ωB97X-D3(BJ) run on the gas-phase silylation GeCl4 + SiHCl3 → GeCl3SiCl3 + HCl finished: ΔSr(T = 298 K, P = 1 bar) = -8.5 J/(mol K), ΔZPE of reaction = -6.4 kJ/mol
ωB97X-D3(BJ) run on gas-phase oxidative addition of H₂ to Ir(acac)(CO) to give IrH₂(acac)(CO), acac: acetylacetonate finished: ΔSr(T = 298 K, P = 1 bar) = -116.2 J/(mol K), ΔZPE of reaction = 18.1 kJ/mol
ωB97X-D3(BJ) run on insertion reaction PtCl₂(CO)₂ + SiF₂ → Pt(SiClF₂)Cl(CO)₂ in the gas phase finished: ΔSr(T = 298 K, P = 1 bar) = -159.8 J/(mol K), ΔZPE of reaction = 7.0 kJ/mol
ωB97X-D3(BJ) run on homogeneous gas reaction in which SiH₂Cl₂ and SiH₃N(CH₃)₂ swap ligands to yield SiHCl₂N(CH₃)₂ and SiH₄ finished: ΔSr(T = 298 K, P = 1 bar) = -19.6 J/(mol K), ΔZPE of reaction = -3.0 kJ/mol
ωB97X-D3(BJ) run on gas-phase formation of Pt(SiH₃)Cl(CO)₂ and HCl from PtCl₂(CO)₂ and SiH₄ by silylation finished: ΔSr(T = 298 K, P = 1 bar) = 15.0 J/(mol K), ΔZPE of reaction = -2.5 kJ/mol
ωB97X-D3(BJ) run on WOCl₄ + HI → WOCl₃I + HCl (gas-phase protonolysis) finished: ΔSr(T = 298 K, P = 1 bar) = 10.5 J/(mol K), ΔZPE of reaction = 1.7 kJ/mol
ωB97X-D3(BJ) run on RhCl(CO)₂ + H₂O₂ → Rh(OOH)(CO)₂ + HCl (gas-phase protonolysis) finished: ΔSr(T = 298 K, P = 1 bar) = -27.6 J/(mol K), ΔZPE of reaction = -7.5 kJ/mol
ωB97X-D3(BJ) run on gas-phase abstraction from MoO₂Br₂ by atomic hydrogen to form MoO₂Br and HBr finished: ΔSr(T = 298 K, P = 1 bar) = 58.0 J/(mol K), ΔZPE of reaction = 11.1 kJ/mol
ωB97X-D3(BJ) run on the gas-phase ligand exchange AlF3 + SiH2Cl2 → AlHF2 + SiHCl2F finished: ΔSr(T = 298 K, P = 1 bar) = 11.6 J/(mol K), ΔZPE of reaction = -3.1 kJ/mol
ωB97X-D3(BJ) run on abstraction reaction NbI₅ + SiH₃ → NbI₄ + SiH₃I in the gas phase finished: ΔSr(T = 298 K, P = 1 bar) = 13.7 J/(mol K), ΔZPE of reaction = 9.4 kJ/mol
ωB97X-D3(BJ) run on the gas-phase reaction MoH2Cp2 + Si(OH)(OSiH3)3 → MoH(OSi(OSiH3)3)Cp2 + H2, second reactant: a molecular model of a lone silanol; surface modeled: silica finished: ΔSr(T = 298 K, P = 1 bar) = -100.0 J/(mol K), ΔZPE of reaction = -13.4 kJ/mol
ωB97X-D3(BJ) run on gas-phase oxidative addition MoCp2 + Si2H6 → Mo(SiH3)2Cp2 finished: ΔSr(T = 298 K, P = 1 bar) = -198.3 J/(mol K), ΔZPE of reaction = 20.1 kJ/mol
ωB97X-D3(BJ) run on GaF₃ + HCl → GaClF₂ + HF (gas-phase protonolysis) finished: ΔSr(T = 298 K, P = 1 bar) = 6.9 J/(mol K), ΔZPE of reaction = 4.5 kJ/mol
ωB97X-D3(BJ) run on homogeneous gas reaction in which Ta(CH₃O)₅ and AlH₃ swap ligands to yield TaH(CH₃O)₄ and AlH₂(CH₃O) finished: ΔSr(T = 298 K, P = 1 bar) = 26.1 J/(mol K), ΔZPE of reaction = 5.9 kJ/mol
ωB97X-D3(BJ) run on gas-phase oxidative-addition pathway from RuCl₄ + NH₃ to RuH(NH₂)Cl₄ (remark: a ground state's spin is unsure; spin-contaminated; a species has a lower, rearranged form; a species is a high-lying triplet, not what would really form) finished: ΔSr(T = 298 K, P = 1 bar) = -132.2 J/(mol K), ΔZPE of reaction = -1.8 kJ/mol
ωB97X-D3(BJ) run on the gas-phase reaction CoCp(CO)2 + Si(NH2)4 → Co(NH2)(CO)2 + Si(NH2)3(cyclo[CHCHCHCHCH]), second reactant: a molecular model of an amino group; surface modeled: silicon nitride (remark: a ground state's spin is unsure) finished: ΔSr(T = 298 K, P = 1 bar) = 72.9 J/(mol K), ΔZPE of reaction = -17.3 kJ/mol
ωB97X-D3(BJ) run on gas-phase abstraction Ir(MeCp)(chd) + OH → Ir(cyclo[C(CH2)CHCHCHCH])(chd) + H2O, chd: 1,3-cyclohexadiene finished: ΔSr(T = 298 K, P = 1 bar) = 6.4 J/(mol K), ΔZPE of reaction = -2.6 kJ/mol
ωB97X-D3(BJ) run on insertion reaction TiF₄ + SiH₂ → Ti(SiH₂F)F₃ in the gas phase finished: ΔSr(T = 298 K, P = 1 bar) = -124.2 J/(mol K), ΔZPE of reaction = 14.8 kJ/mol
ωB97X-D3(BJ) run on gas-phase ligand exchange Rh(acac)3 + AlH3 → RhH(acac)2 + AlH2(acac), acac: acetylacetonate finished: ΔSr(T = 298 K, P = 1 bar) = 44.4 J/(mol K), ΔZPE of reaction = 8.6 kJ/mol
ωB97X-D3(BJ) run on gas-phase reaction SiCl3(CH2CH2CH3) + SiF(OH)(OSiH3)2 → SiCl2(CH2CH2CH3)(OSiF(OSiH3)2) + HCl, second reactant: a molecular model of a silanol beside a fluoride; surface modeled: silica finished: ΔSr(T = 298 K, P = 1 bar) = -69.2 J/(mol K), ΔZPE of reaction = -6.4 kJ/mol
ωB97X-D3(BJ) run on gas-phase silylation Ti(N(CH3)2)2Cl2 + SiH4 → Ti(N(CH3)2)(SiH3)Cl2 + HN(CH3)2 finished: ΔSr(T = 298 K, P = 1 bar) = 29.5 J/(mol K), ΔZPE of reaction = 9.9 kJ/mol
ωB97X-D3(BJ) run on homogeneous gas reaction in which WOF₄ and Si₂H₆ swap ligands to yield WH(O)F₃ and SiH₃SiH₂F finished: ΔSr(T = 298 K, P = 1 bar) = 32.0 J/(mol K), ΔZPE of reaction = 2.2 kJ/mol
ωB97X-D3(BJ) run on GeH₄ + HI → GeH₃I + H₂ (gas-phase protonolysis) finished: ΔSr(T = 298 K, P = 1 bar) = -10.0 J/(mol K), ΔZPE of reaction = -3.2 kJ/mol
ωB97X-D3(BJ) run on gas-phase abstraction Pt(MeCp)(CH3)3 + CH3 → Pt(MeCp)(CH2)(CH3)2 + CH4 finished: ΔSr(T = 298 K, P = 1 bar) = -4.2 J/(mol K), ΔZPE of reaction = 3.1 kJ/mol